First-principles data

At the DFT (LDA) level, B2 ZrOs shows a formation energy from the elements of -0.53 eV per atom.